Bi5Se8 (F-43m), P substituting for Se (4-fold site), 3.12% P by OFR2 (remark: doubtful: the average over energy may be far from the value at the Fermi level itself, and can even change the other way) → density of states N(E) averaged over approximately E_F ± 0.4 eV 0.424 states/eV per atom
AlPtMo6 (No. 115) by DFT-HSE06 → density of states N(E) averaged over approximately E_F ± 0.4 eV 0.589 states/eV per atom
Au2PdHf (No. 59) by DFT-r2SCAN → density of states N(E) averaged over approximately E_F ± 0.4 eV 0.385 states/eV per atom
Pd5Mg2P2 (No. 123) by DFT-r2SCAN → density of states N(E) averaged over approximately E_F ± 0.4 eV 0.227 states/eV per atom
Ru5Zr4Y (No. 123), hafnium atom occupying an yttrium lattice site (HfY), 1/4 substitution by rev-vdW-DF2 → density of states N(E) averaged over approximately E_F ± 0.4 eV 0.334 states/eV per atom
Al6Ni2Pt3Co (No. 12), gallium atom occupying an aluminum lattice site (GaAl) (next to 2 Co, 2 Ni and 4 Pt), 1/12 substitution by DFT-PBEsol (remark: not the ground state) → density of states N(E) averaged over approximately E_F ± 0.4 eV 0.438 states/eV per atom, spin polarization near E_F -9.85 %, net spin magnetic moment per cell 1.782 μB, largest single-site spin moment (m_max) 0.792 μB
Zn2Ni3Ba (No. 191), neutral missing barium atom (VBa), 36-atom supercell by DFT-PBEsol → density of states N(E) averaged over approximately E_F ± 0.4 eV 0.594 states/eV per atom
Al2Cu3CoTi2 (No. 6) by rev-vdW-DF2 → density of states N(E) averaged over approximately E_F ± 0.4 eV 0.701 states/eV per atom
CoYSi (No. 129) by DFT-PBEsol → density of states N(E) averaged over approximately E_F ± 0.4 eV 0.878 states/eV per atom
Sr2Ag2NiO2Se2 (I4/mmm), neutral Sr interstitial, 36-atom cell by BEEF-vdW (remark: doubtful) → density of states N(E) averaged over approximately E_F ± 0.4 eV 0.264 states/eV per atom, net spin magnetic moment per cell 1.867 μB
Fe9Hf2Sc (No. 166), neutral antisite hafnium on the iron sublattice (HfFe) (site 2 of 3), 36-atom supercell by r2SCAN+rVV10 → density of states N(E) averaged over approximately E_F ± 0.4 eV 0.540 states/eV per atom, spin polarization near E_F -19.55 %, net spin magnetic moment per cell 50.02 μB, largest single-site spin moment (m_max) 2.630 μB
CrV7 (No. 139) by LDA (VWN) → density of states N(E) averaged over approximately E_F ± 0.4 eV 1.536 states/eV per atom
IrTi3O (No. 140), indium atom occupying an iridium lattice site (InIr), 1/8 substitution by PBEsol+U → density of states N(E) averaged over approximately E_F ± 0.4 eV 0.787 states/eV per atom
Hf2WIrO8 (Cmm2) by DFT (LDA) → density of states N(E) averaged over approximately E_F ± 0.4 eV 0.208 states/eV per atom
La4PoTe3 (No. 221), bismuth atom occupying a polonium lattice site (BiPo), 1/4 substitution by DFT-HSE06 → density of states N(E) averaged over approximately E_F ± 0.4 eV 0.543 states/eV per atom
Al6Rh5Ir (No. 12) by DFT (LDA) → density of states N(E) averaged over approximately E_F ± 0.4 eV 0.342 states/eV per atom
VNi2S4 (No. 74) by DFT-r2SCAN (remark: doubtful) → density of states N(E) averaged over approximately E_F ± 0.4 eV 0.412 states/eV per atom, spin polarization near E_F 45.07 %, largest single-site spin moment (m_max) 1.386 μB
L12 Ir3V, platinum atom occupying an iridium lattice site (Pt_Ir), 1/24 substitution by DFT-r2SCAN → density of states N(E) averaged over approximately E_F ± 0.4 eV 0.604 states/eV per atom
TaZr3Ca4N8 (No. 166), arsenic atom occupying a nitrogen lattice site (AsN) (next to 3 Ca and 3 Zr), 1/16 substitution by DFT-HSE06 → density of states N(E) averaged over approximately E_F ± 0.4 eV 0.123 states/eV per atom
PtPd4Cu4 (I4/mmm), neutral Pt-on-Cu antisite, 27-atom cell by SOGGA → density of states N(E) averaged over approximately E_F ± 0.4 eV 1.029 states/eV per atom
Hf4NbC5 (C2/m), Ti substituting for Hf (site 1 of 2), 1 in 12 by DFT-r2SCAN → density of states N(E) averaged over approximately E_F ± 0.4 eV 0.198 states/eV per atom
Cu3AgTi2 (No. 156) by DFT-r2SCAN → density of states N(E) averaged over approximately E_F ± 0.4 eV 0.740 states/eV per atom
Ag2Pd (No. 62), neutral missing silver atom (VAg) (site 2 of 2), 36-atom supercell by DFT-PBEsol → density of states N(E) averaged over approximately E_F ± 0.4 eV 0.386 states/eV per atom
SnSi3C (Imm2) by HISS → density of states N(E) averaged over approximately E_F ± 0.4 eV 0.022 states/eV per atom